crystal  symmetry  system  functional  remark  electron effective mass m* [m_e]  experiment
H2ZrTeO6  R-3  at 16 GPa  r²SCAN  -  0.99  -
W4SSe6Te  Cm  -2.25% biaxial strain in the (100) plane, other dimensions held  optB88-vdW  doubtful  0.45  -
Zn4SSe2Te  P3m1  -  PBEsol  doubtful: the gap is so narrow that the bands may be inverted  0.10  -
Ba3AsPO8  R3m  +1.5% uniaxial strain along [0001]  r²SCAN  -  0.53  -
lanthanum disilicate (La2Si2O7)  Fd-3m  -  PBEsol  -  0.35  -
Ni2Ti2N3F3  R3  -  PBE  doubtful: the gap is so narrow that the bands may be inverted  1.74  -
Rb2AgSbCl6  Fm-3m  -  r²SCAN  -  0.36  -
8H-silicon carbide  -  +0.8% biaxial strain in the (0001) plane  PBE+D3  -  0.38  unstrained SiC (alpha, wurtzite, P63mc): electron mass 0.6 m_e (300 K)
tantalum pentoxide (Ta2O5)  Cmmm  +4.5% shear strain between [010] and [100]  PBE  doubtful  0.49  -
gamma-Si3N4  Fd-3m  -1.6% biaxial strain in the (110) plane  BLYP  -  0.39  Si3N4 (amorphous): electron mass 0.5 m_e (film, approximate value)
ordered Ge0.25Si0.75O2  Fmm2  -  PBEsol  -  0.62  -
clinoenstatite-type magnesium metagermanate  -  +1.2% uniaxial strain along [001]  r²SCAN  -  0.37  -
LuIn3O6  Cm  -  PBEsol  -  0.20  -
PbHgTe2  R3m  -  PBE+D3(BJ)  doubtful: the gap is so narrow that the bands may be inverted  0.25  -
ordered WSe0.25S1.75  Cm  -2.4% biaxial strain in the (100) plane, other dimensions held  PBE  doubtful  0.42  -
HfSi7C8  R3m  -  r²SCAN  -  0.51  -
HfSiC2  P63mc  -  PBEsol  -  0.50  -
Mg5Zn3S8  R3m  at 2.5 GPa  PBE  -  0.40  -
Ba4Hf2ZrTiO12  I4mm  -1.5% uniaxial strain along [100], other dimensions held  PBEsol  -  0.65  -
AlB3N4  Imm2  at 3 GPa  r²SCAN  doubtful  0.83  -
BaMgHfZrO6  Pmmm  -  PBEsol  -  0.38  -
YSc6InN8  Cmmm  -  r²SCAN  -  0.31  -
Zr3Si5C8  P-4  +1.5% biaxial strain in the (100) plane  LDA  doubtful: the gap is so narrow that the bands may be inverted  0.45  -
BaTiO2S  P4/mmm  -  PBEsol  -  0.34  -